Calculated properties

compound, method, remark, separation work [J/m^2]
film of Mg(0001) on ZnP2(001), r²SCAN+rVV10, this method failed a lab check: work of separation, 0.879
film of Ti(0001) on BPO4(100), r²SCAN+rVV10, this method failed a lab check: work of separation, 1.67